DFT results

Sr₂MnScSe₅ (Cmc2₁, orthorhombic) by r2SCAN+rVV10 -> Sc quadrupolar coupling magnitude 5.44 MHz, frequency of the uppermost Sc NQR line 1.06 MHz
SrRhIrSn₂ (P4/nmm, tetragonal) by DFT-r2SCAN -> unscreened free-carrier plasma energy ħω_p 3.77 eV, smallest principal Drude plasma energy ħω_p 2.34 eV, first (lowest) plasmon energy 12.40 eV, plasmonic quality factor −ε1/ε2 at 633 nm 0.47, solar energy absorption of an opaque layer 40 %, light transmittance τv of a 10 nm layer 36 %
Y₂MnHfO₆ (P2₁/c, monoclinic) by r2SCAN+U -> average manganese spin moment with its induced spin polarisation included 5 μB
Cs₂U₃TaO₁₂ (C2/m, monoclinic) by r2SCAN+U -> C46 7.1 GPa
Mg₈InAl₂ (Imm2, orthorhombic) by DFT-r2SCAN -> minimum Mg–Al interatomic distance 2.84 Å, minimum Mg–In interatomic distance 2.97 Å
C13H10N2O4 (P21) by r2SCAN + SOC -> spin-orbit-induced spin splitting in the valence band 0.00 meV, magnitude of the conduction-band spin splitting 0.00 meV
Ba₃Ir₂NbO₉ (P6₃/mmc, hexagonal) by r2SCAN shifted to the HSE06 gap -> computed absorption onset relative to the band gap 0.20 eV, direct-transition absorption onset at α = 10 × 10⁴ cm⁻¹ 1.58 eV, 589 nm absorption coefficient due to k-conserving transitions 7.3 per μm, maximum theoretical PV efficiency for a 0.5-micrometer-thick absorber (direct absorption only) 27.2 %
C₁₆H₁₈BrNO₄ (P2₁, monoclinic) by r2SCAN+rVV10 -> mean atomic volume 9.7 Å3/atom
RhSbSe₄ (C2/m, monoclinic) by r2SCAN+rVV10 -> shear modulus 26.0 GPa, elastic modulus 64.3 GPa, Poisson's ratio ν 0.24, crystallographic density Dx 6.34 g/cm³, K 31.0 GPa, universal elastic anisotropy index 4.1
CuAgZn2 (I-4m2) by DFT-r2SCAN -> ratio of absorption cross-section to particle volume for a small sphere suspended in water at wavelengths of 400 to 700 nm 18 μm²/μm³, ratio of absorption cross-section to particle volume for a small sphere suspended in water at wavelengths of 700 to 1350 nm 1.6 μm²/μm³
NiIr (R-3m, rhombohedral) by DFT-r2SCAN -> smallest nickel–nickel separation d_min 2.47 Å, minimum Ni–Ir interatomic distance 2.58 Å
DyMo₆S₈ (R-3, rhombohedral) by DFT-r2SCAN -> 5d-projected local density of states at the Fermi level per eV per dysprosium atom 0.13, 4d-projected local density of states at the Fermi level per eV per molybdenum atom 0.64, 3p-projected local density of states at the Fermi level per eV per sulfur atom 0.17